La₃CF₅ (C2/c, monoclinic)
functional: r²SCAN shifted to the HSE06 gap
energy at which direct absorption first reaches 1 per micrometre: 3.21 eV
calculated excess of the optical onset over the energy gap: 0.07 eV
energy at which direct absorption first reaches 10 per micrometre: 3.32 eV
linear absorption coefficient (direct transitions, 589 nm): 0.00 per μm
ideal solar cell efficiency for a 0.5 μm thick absorber with direct absorption only: 2.7 %